Relaxed structures from a DFT study of Tl on Si's site at the Frank partial of interstitial type in Si (Fd-3m)

They can include metastable forms and reference structures, such as a clean host or a free molecule. Learned potentials proposed many of the starting structures, and made any amorphous part.

The defect in the dipole's cell (Si623Tl), relaxed in r2SCAN:
624
Lattice="20.0514 -20.3168 -0.0005 20.2121 20.3168 -0.0013 0 0 15.3992" pbc="T T T"
Si 25.36 -12.393 0.021
Si 18.646 -9.762 0.017
Si 14.125 -9.151 0.001
Si 20.892 -9.017 0.039
Si 14.138 -6.764 0.041
Si 25.567 6.779 0.041
Si 18.798 9.02 0.039
Si 25.579 9.174 0.001
Si 21.046 9.77 0.017
Si 14.334 12.401 0.022
Si 25.373 -10.049 0.059
Si 27.659 -9.521 0.103
Si 27.654 -7.139 0.12
Si 20.913 -6.669 0.08
Si 29.922 -6.563 0.133
Si 23.188 -5.99 0.101
Si 16.371 -5.894 0.067
Si 23.225 -3.622 0.141
Si 16.383 -3.515 0.118
Si 11.798 -2.814 0.119
Si 18.66 -2.736 0.129
Tl 27.945 2.725 0.111
Si 21.041 2.752 0.128
Si 23.322 3.528 0.117
Si 16.449 3.603 0.14
Si 23.33 5.909 0.066
Si 16.494 5.98 0.1
Si 9.776 6.56 0.132
Si 18.774 6.668 0.079
Si 12.042 7.14 0.12
Si 12.038 9.522 0.103
Si 14.322 10.056 0.059
Si 29.937 -4.169 0.18
Si 25.501 -2.924 0.169
Si 18.712 -0.364 0.192
Si 20.987 0.378 0.193
Si 14.164 2.894 0.168
Si 9.758 4.162 0.177
Si 25.497 -0.523 0.291
Si 14.174 0.472 0.279
Si 11.914 -0.297 0.424
Si 27.77 0.097 0.464
Si 8.299 -1.341 1.47
Si 31.364 1.372 1.468
Si 6.012 -1.136 1.595
Si 33.653 1.158 1.605
Si 35.836 -1.942 1.737
Si 33.727 -1.107 1.653
Si 5.954 1.126 1.657
Si 3.845 1.958 1.738
Si 37.81 1.981 1.732
Si 22.084 18.351 1.73
Si 19.937 19.161 1.748
Si 19.745 -19.145 1.75
Si 17.567 -15.994 1.834
Si 6.383 -4.768 1.838
Si 8.501 -3.637 1.838
Si 31.224 3.679 1.825
Si 22.128 16.01 1.833
Si 24.12 -16.059 1.869
Si 19.76 -15.203 1.853
Si 26.443 -13.251 1.945
Si 13.09 -13.201 1.865
Si 19.755 -12.872 1.896
Si 15.27 -12.228 1.887
Si 21.989 -12.146 1.919
Si 15.276 -9.871 1.925
Si 10.806 -9.574 1.888
Si 17.502 -9.016 1.947
Si 10.854 -7.195 1.887
Si 33.328 -4.729 1.899
Si 35.624 -4.244 1.869
Si 6.364 4.739 1.898
Si 33.339 4.788 1.851
Si 28.838 7.208 1.879
Si 22.194 9.03 1.945
Si 28.883 9.589 1.889
Si 24.422 9.89 1.922
Si 17.704 12.155 1.919
Si 24.428 12.246 1.884
Si 19.938 12.884 1.896
Si 26.611 13.222 1.863
Si 13.252 13.26 1.946
Si 19.934 15.216 1.852
Si 28.74 -10.441 2.032
Si 22.008 -9.812 1.961
Si 24.284 -9.188 1.987
Si 31.001 -7.498 2.043
Si 24.302 -6.827 2.023
Si 17.518 -6.655 1.988
Si 12.976 -6.032 1.97
Si 19.779 -5.883 2.008
Si 12.966 -3.595 2.035
Si 15.226 -2.736 2.05
Si 19.881 3.528 2.049
Si 19.915 5.892 2.007
Si 26.704 6.052 1.991
Si 13.108 6.206 2.048
Si 22.178 6.667 1.987
Si 15.388 6.827 2.022
Si 8.696 7.496 2.042
Si 15.409 9.191 1.986
Si 17.685 9.819 1.961
Si 10.957 10.44 2.032
Si 26.584 -6.212 2.05
Si 26.615 -3.809 2.086
Si 19.811 -3.519 2.051
Si 22.097 -2.79 2.069
Si 22.125 -0.411 2.128
Si 17.57 0.421 2.124
Si 17.594 2.798 2.067
Si 24.44 2.756 2.081
Si 10.791 3.155 2.136
Si 26.652 3.643 2.149
Si 13.07 3.799 2.083
Si 28.905 -3.201 2.162
Si 15.303 -0.341 2.177
Si 24.389 0.351 2.18
Si 10.877 0.717 2.423
Si 28.814 -0.794 2.458
Si 8.826 -0.071 3.333
Si 30.854 0.081 3.325
Si 5.033 -1.926 3.542
Si 34.649 1.943 3.545
Si 32.531 -1.581 3.575
Si 2.879 -1.157 3.645
Si 36.802 1.174 3.647
Si 7.154 1.595 3.576
Si 20.758 -18.341 3.679
Si 36.838 -1.141 3.661
Si 2.845 1.157 3.663
Si 18.925 18.355 3.677
Si 20.835 -15.999 3.773
Si 23.052 -15.262 3.797
Si 16.486 -15.225 3.771
Si 16.436 -12.904 3.808
Si 23.079 -12.948 3.841
Si 18.647 -12.097 3.826
Si 11.955 -10.232 3.814
Si 9.706 -6.54 3.801
Si 5.18 -4.215 3.753
Si 9.726 -4.15 3.787
Si 32.247 -3.871 3.821
Si 7.445 3.881 3.819
Si 29.961 4.17 3.765
Si 34.536 4.236 3.762
Si 29.988 6.561 3.796
Si 32.123 7.72 3.791
Si 27.737 10.253 3.814
Si 21.049 12.112 3.825
Si 27.783 12.617 3.794
Si 23.261 12.923 3.805
Si 16.614 12.959 3.841
Si 23.223 15.244 3.764
Si 16.641 15.274 3.797
Si 18.858 16.013 3.773
Si 25.36 -12.394 3.871
Si 25.373 -10.051 3.91
Si 18.65 -9.757 3.868
Si 14.115 -9.165 3.852
Si 20.898 -9.009 3.89
Si 14.132 -6.773 3.891
Si 20.921 -6.659 3.93
Si 16.366 -5.899 3.917
Si 23.325 5.911 3.919
Si 18.773 6.669 3.929
Si 25.555 6.812 3.897
Si 18.797 9.02 3.889
Si 25.57 9.197 3.861
Si 21.045 9.771 3.866
Si 14.322 10.056 3.909
Si 14.334 12.401 3.872
Si 27.659 -9.523 3.954
Si 27.654 -7.141 3.972
Si 29.925 -6.576 3.991
Si 23.2 -5.972 3.951
Si 29.939 -4.188 4.044
Si 23.242 -3.596 3.991
Si 16.379 -3.52 3.968
Si 25.528 -2.89 4.019
Si 11.798 -2.813 3.969
Si 18.657 -2.74 3.98
Si 18.707 -0.368 4.043
Si 20.98 0.376 4.044
Si 21.012 2.75 3.992
Si 27.875 2.84 3.995
Si 14.163 2.893 4.017
Si 23.28 3.527 3.981
Si 16.449 3.603 3.99
Si 9.758 4.162 4.026
Si 16.494 5.98 3.95
Si 9.776 6.56 3.982
Si 12.042 7.14 3.969
Si 12.038 9.522 3.954
Si 25.518 -0.468 4.13
Si 14.173 0.472 4.129
Si 11.913 -0.297 4.274
Si 27.778 0.301 4.274
Si 8.299 -1.34 5.32
Si 31.379 1.351 5.317
Si 6.012 -1.136 5.444
Si 33.668 1.153 5.448
Si 33.731 -1.111 5.504
Si 5.954 1.126 5.506
Si 19.746 -19.145 5.601
Si 35.841 -1.944 5.588
Si 3.845 1.957 5.588
Si 37.811 1.982 5.582
Si 22.084 18.353 5.579
Si 19.936 19.161 5.598
Si 24.123 -16.06 5.718
Si 17.575 -15.994 5.688
Si 19.767 -15.202 5.706
Si 13.082 -13.207 5.713
Si 19.758 -12.87 5.747
Si 15.265 -12.231 5.735
Si 10.807 -9.576 5.738
Si 10.854 -7.196 5.736
Si 6.382 -4.766 5.688
Si 33.329 -4.729 5.748
Si 35.625 -4.245 5.719
Si 8.501 -3.636 5.688
Si 31.185 3.654 5.67
Si 6.366 4.739 5.747
Si 33.309 4.783 5.682
Si 28.837 7.212 5.731
Si 28.884 9.592 5.737
Si 24.424 12.257 5.739
Si 19.937 12.885 5.745
Si 26.61 13.225 5.713
Si 19.934 15.216 5.702
Si 22.127 16.012 5.681
Si 26.443 -13.252 5.795
Si 21.992 -12.143 5.769
Si 15.273 -9.874 5.773
Si 22.011 -9.808 5.811
Si 24.287 -9.182 5.837
Si 17.501 -9.018 5.796
Si 17.518 -6.656 5.838
Si 12.975 -6.033 5.819
Si 26.715 6.049 5.817
Si 22.174 6.67 5.838
Si 22.19 9.033 5.797
Si 15.408 9.191 5.836
Si 17.683 9.819 5.81
Si 24.414 9.903 5.778
Si 17.703 12.155 5.769
Si 13.253 13.26 5.797
Si 28.741 -10.441 5.882
Si 31.003 -7.503 5.899
Si 24.308 -6.818 5.873
Si 26.589 -6.201 5.899
Si 19.78 -5.881 5.858
Si 26.623 -3.794 5.935
Si 12.965 -3.596 5.884
Si 19.812 -3.518 5.9
Si 22.1 -2.787 5.919
Si 15.225 -2.738 5.9
Si 24.465 2.75 5.9
Si 17.582 2.798 5.923
Si 19.865 3.529 5.907
Si 26.731 3.606 5.903
Si 13.068 3.798 5.932
Si 19.911 5.893 5.859
Si 13.107 6.205 5.897
Si 15.387 6.827 5.871
Si 8.696 7.495 5.892
Si 10.959 10.437 5.885
Si 28.902 -3.15 5.99
Si 22.124 -0.41 5.976
Si 15.301 -0.342 6.027
Si 17.566 0.421 5.975
Si 24.391 0.352 6.028
Si 10.79 3.155 5.985
Si 28.808 -0.708 6.276
Si 10.877 0.717 6.273
Si 8.825 -0.071 7.183
Si 30.858 0.087 7.187
Si 5.034 -1.924 7.392
Si 32.532 -1.579 7.425
Si 7.154 1.595 7.426
Si 34.647 1.94 7.396
Si 20.76 -18.341 7.529
Si 2.878 -1.157 7.495
Si 36.839 -1.14 7.513
Si 2.845 1.156 7.513
Si 36.803 1.174 7.496
Si 18.925 18.355 7.528
Si 20.845 -15.999 7.622
Si 23.059 -15.261 7.646
Si 16.47 -15.228 7.612
Si 5.179 -4.213 7.603
Si 9.726 -4.15 7.636
Si 29.967 4.165 7.626
Si 34.512 4.233 7.598
Si 29.986 6.559 7.646
Si 32.122 7.718 7.641
Si 27.782 12.616 7.642
Si 16.643 15.273 7.647
Si 23.22 15.251 7.614
Si 18.859 16.013 7.623
Si 16.433 -12.905 7.655
Si 23.082 -12.947 7.691
Si 25.362 -12.391 7.721
Si 18.646 -12.098 7.674
Si 11.954 -10.233 7.664
Si 18.65 -9.757 7.717
Si 14.115 -9.166 7.701
Si 20.898 -9.008 7.739
Si 14.133 -6.773 7.741
Si 9.705 -6.541 7.65
Si 32.249 -3.868 7.67
Si 7.445 3.88 7.67
Si 25.561 6.792 7.738
Si 18.794 9.022 7.739
Si 25.575 9.186 7.7
Si 21.041 9.773 7.716
Si 27.737 10.251 7.662
Si 21.047 12.114 7.675
Si 14.336 12.4 7.722
Si 23.256 12.933 7.655
Si 16.615 12.959 7.691
Si 25.375 -10.047 7.759
Si 27.66 -9.519 7.803
Si 27.655 -7.136 7.82
Si 20.923 -6.657 7.779
Si 29.921 -6.555 7.833
Si 23.202 -5.969 7.801
Si 16.367 -5.899 7.766
Si 23.244 -3.593 7.842
Si 16.381 -3.519 7.818
Si 11.797 -2.814 7.819
Si 18.659 -2.738 7.829
Si 21.03 2.75 7.828
Si 27.893 2.83 7.818
Si 23.31 3.529 7.818
Si 16.438 3.604 7.84
Si 23.326 5.912 7.766
Si 16.491 5.98 7.8
Si 9.776 6.559 7.832
Si 18.769 6.671 7.779
Si 12.042 7.137 7.82
Si 12.039 9.517 7.804
Si 14.322 10.056 7.759
Si 29.935 -4.155 7.881
Si 25.531 -2.884 7.87
Si 18.708 -0.366 7.892
Si 20.983 0.377 7.893
Si 14.156 2.893 7.868
Si 9.758 4.161 7.877
Si 25.518 -0.461 7.982
Si 14.171 0.472 7.979
Si 11.912 -0.297 8.124
Si 27.779 0.308 8.132
Si 8.299 -1.34 9.17
Si 31.383 1.358 9.176
Si 6.012 -1.136 9.295
Si 33.671 1.154 9.303
Si 19.745 -19.145 9.45
Si 35.838 -1.943 9.439
Si 33.728 -1.11 9.357
Si 5.954 1.126 9.357
Si 3.844 1.957 9.438
Si 37.81 1.981 9.432
Si 22.085 18.353 9.431
Si 19.937 19.161 9.448
Si 17.578 -15.993 9.524
Si 19.769 -15.201 9.547
Si 6.382 -4.765 9.537
Si 8.501 -3.636 9.537
Si 31.19 3.659 9.533
Si 33.313 4.785 9.532
Si 22.127 16.012 9.535
Si 24.122 -16.06 9.569
Si 26.443 -13.251 9.645
Si 13.084 -13.205 9.563
Si 19.759 -12.87 9.594
Si 15.267 -12.23 9.584
Si 21.992 -12.142 9.618
Si 15.274 -9.873 9.623
Si 10.807 -9.575 9.587
Si 17.502 -9.017 9.645
Si 10.855 -7.195 9.585
Si 33.329 -4.729 9.598
Si 35.625 -4.245 9.568
Si 6.366 4.739 9.598
Si 28.838 7.213 9.582
Si 22.19 9.033 9.643
Si 28.884 9.594 9.586
Si 24.413 9.903 9.615
Si 17.704 12.155 9.62
Si 24.424 12.257 9.58
Si 19.938 12.886 9.596
Si 26.609 13.227 9.561
Si 13.253 13.26 9.645
Si 19.934 15.217 9.553
Si 28.741 -10.441 9.731
Si 22.012 -9.807 9.66
Si 24.288 -9.181 9.686
Si 31.002 -7.5 9.737
Si 24.308 -6.817 9.722
Si 17.518 -6.655 9.687
Si 26.589 -6.2 9.748
Si 12.976 -6.032 9.668
Si 19.781 -5.881 9.707
Si 12.965 -3.596 9.733
Si 19.813 -3.517 9.75
Si 15.225 -2.737 9.749
Si 19.866 3.528 9.742
Si 26.732 3.61 9.712
Si 19.911 5.893 9.705
Si 26.715 6.052 9.667
Si 13.107 6.205 9.748
Si 22.174 6.67 9.686
Si 15.386 6.827 9.722
Si 8.696 7.495 9.742
Si 15.409 9.191 9.687
Si 17.683 9.82 9.662
Si 10.958 10.439 9.729
Si 26.625 -3.792 9.786
Si 28.904 -3.147 9.841
Si 22.101 -2.786 9.77
Si 22.124 -0.409 9.826
Si 17.567 0.421 9.824
Si 17.583 2.798 9.763
Si 24.466 2.751 9.75
Si 10.79 3.155 9.837
Si 13.067 3.798 9.784
Si 15.302 -0.342 9.876
Si 24.39 0.353 9.88
Si 28.807 -0.705 10.139
Si 10.876 0.717 10.123
Si 8.826 -0.072 11.033
Si 30.857 0.097 11.046
Si 5.034 -1.926 11.242
Si 32.525 -1.577 11.278
Si 2.879 -1.156 11.346
Si 36.803 1.173 11.347
Si 7.155 1.595 11.276
Si 34.649 1.943 11.25
Si 20.758 -18.341 11.379
Si 36.838 -1.141 11.362
Si 2.844 1.157 11.363
Si 34.545 4.239 11.431
Si 18.925 18.355 11.378
Si 20.835 -15.999 11.472
Si 23.052 -15.262 11.496
Si 16.494 -15.223 11.452
Si 16.439 -12.902 11.503
Si 23.08 -12.948 11.54
Si 18.649 -12.095 11.522
Si 11.955 -10.23 11.514
Si 9.706 -6.539 11.499
Si 5.18 -4.215 11.454
Si 9.726 -4.149 11.485
Si 32.249 -3.869 11.519
Si 7.445 3.881 11.52
Si 29.968 4.172 11.484
Si 29.99 6.564 11.498
Si 32.125 7.723 11.49
Si 25.569 9.2 11.538
Si 27.736 10.256 11.509
Si 21.049 12.112 11.524
Si 27.782 12.619 11.49
Si 23.261 12.923 11.506
Si 16.614 12.959 11.542
Si 23.223 15.244 11.465
Si 16.641 15.274 11.497
Si 18.858 16.013 11.473
Si 25.36 -12.393 11.57
Si 25.373 -10.05 11.608
Si 18.652 -9.755 11.566
Si 14.116 -9.164 11.55
Si 20.899 -9.008 11.588
Si 14.133 -6.772 11.59
Si 20.923 -6.657 11.629
Si 16.367 -5.899 11.616
Si 27.878 2.845 11.639
Si 23.324 5.912 11.613
Si 16.494 5.98 11.65
Si 18.773 6.669 11.629
Si 25.552 6.816 11.578
Si 18.797 9.02 11.589
Si 21.045 9.771 11.567
Si 14.322 10.056 11.609
Si 14.334 12.401 11.572
Si 27.659 -9.522 11.652
Si 27.654 -7.14 11.669
Si 29.923 -6.57 11.674
Si 23.201 -5.97 11.651
Si 29.939 -4.179 11.719
Si 23.245 -3.594 11.692
Si 16.38 -3.519 11.667
Si 25.532 -2.887 11.721
Si 11.798 -2.813 11.668
Si 18.657 -2.739 11.678
Si 18.709 -0.367 11.742
Si 20.983 0.377 11.744
Si 21.014 2.75 11.666
Si 14.163 2.893 11.718
Si 23.283 3.527 11.657
Si 16.449 3.603 11.69
Si 9.757 4.162 11.727
Si 9.776 6.56 11.682
Si 12.041 7.14 11.669
Si 12.037 9.522 11.653
Si 25.516 -0.465 11.833
Si 14.174 0.472 11.829
Si 11.913 -0.296 11.974
Si 27.771 0.308 11.993
Si 8.299 -1.341 13.02
Si 31.377 1.373 13.037
Si 6.012 -1.136 13.145
Si 33.726 -1.108 13.207
Si 5.954 1.126 13.206
Si 33.663 1.156 13.154
Si 19.744 -19.145 13.3
Si 35.836 -1.943 13.288
Si 3.844 1.958 13.288
Si 37.808 1.981 13.283
Si 22.084 18.351 13.28
Si 19.937 19.161 13.298
Si 24.12 -16.059 13.418
Si 17.568 -15.993 13.382
Si 19.761 -15.202 13.402
Si 13.095 -13.195 13.409
Si 19.755 -12.871 13.445
Si 15.274 -12.224 13.431
Si 10.807 -9.572 13.437
Si 10.854 -7.193 13.434
Si 6.383 -4.768 13.388
Si 33.327 -4.728 13.449
Si 35.624 -4.245 13.418
Si 8.501 -3.638 13.388
Si 31.25 3.687 13.362
Si 6.364 4.739 13.448
Si 33.355 4.797 13.357
Si 28.838 7.217 13.43
Si 28.883 9.595 13.432
Si 24.428 12.247 13.435
Si 19.938 12.884 13.446
Si 26.611 13.222 13.413
Si 19.934 15.216 13.402
Si 22.128 16.01 13.383
Si 26.443 -13.251 13.495
Si 21.99 -12.145 13.468
Si 15.278 -9.868 13.472
Si 22.009 -9.81 13.51
Si 24.285 -9.185 13.535
Si 17.504 -9.015 13.494
Si 17.519 -6.654 13.536
Si 12.976 -6.031 13.518
Si 26.659 3.662 13.463
Si 26.703 6.067 13.492
Si 22.178 6.668 13.537
Si 22.194 9.03 13.495
Si 15.409 9.191 13.536
Si 17.685 9.819 13.511
Si 24.421 9.89 13.473
Si 17.704 12.155 13.469
Si 13.252 13.261 13.496
Si 28.74 -10.441 13.581
Si 31 -7.497 13.59
Si 24.305 -6.824 13.572
Si 26.586 -6.206 13.597
Si 19.78 -5.881 13.557
Si 26.626 -3.801 13.634
Si 12.966 -3.595 13.583
Si 19.812 -3.517 13.598
Si 22.099 -2.789 13.619
Si 15.226 -2.736 13.599
Si 17.593 2.798 13.618
Si 24.448 2.757 13.571
Si 19.881 3.528 13.599
Si 13.07 3.799 13.633
Si 19.915 5.892 13.557
Si 13.108 6.206 13.597
Si 15.388 6.827 13.572
Si 8.696 7.496 13.591
Si 10.957 10.441 13.581
Si 28.918 -3.18 13.67
Si 22.131 -0.409 13.676
Si 15.303 -0.341 13.726
Si 17.57 0.422 13.675
Si 24.399 0.352 13.735
Si 10.791 3.155 13.686
Si 28.81 -0.767 13.973
Si 10.877 0.717 13.973
Si 8.826 -0.072 14.883
Si 30.836 0.091 14.889
Si 5.034 -1.926 15.092
Si 32.519 -1.572 15.126
Si 7.154 1.594 15.125
Si 34.643 1.942 15.102
Si 20.758 -18.341 15.228
Si 2.879 -1.157 15.195
Si 36.838 -1.14 15.211
Si 2.844 1.156 15.213
Si 36.799 1.174 15.198
Si 18.924 18.355 15.227
Si 20.835 -15.999 15.323
Si 23.052 -15.261 15.346
Si 16.473 -15.228 15.313
Si 5.18 -4.216 15.303
Si 9.727 -4.151 15.336
Si 34.517 4.236 15.298
Si 30.095 4.272 15.302
Si 30.03 6.614 15.342
Si 32.147 7.757 15.339
Si 27.784 12.612 15.343
Si 23.223 15.244 15.314
Si 16.641 15.274 15.347
Si 18.858 16.013 15.323
Si 16.432 -12.906 15.356
Si 23.079 -12.948 15.39
Si 18.644 -12.101 15.374
Si 11.969 -10.208 15.363
Si 9.706 -6.542 15.35
Si 32.249 -3.865 15.37
Si 7.444 3.88 15.369
Si 27.738 10.247 15.362
Si 21.049 12.111 15.374
Si 23.261 12.923 15.355
Si 16.614 12.959 15.391
